We ran r2SCAN meta-GGA on magnesium-site tantalum (TaMg) in geikielite (magnesium titanium trioxide) (R-3) (substituted fraction x = 1/14) and found that its net spin moment of the cell is 3 μB and its largest spin moment on one atom is 0.406 μB.